InGaZnO4 in a low-density amorphous state at 4.75 g/cm³, In atom (bonded to 5 O at 2.07 to 2.24 Å), quenched structure 1, no defects
functional: r²SCAN
remark: such values missed their lab check, which had only other elements; a learned potential made the glass
¹¹⁵In NMR quadrupolar coupling parameter C_Q: -143 MHz
quadrupolar asymmetry: 0.50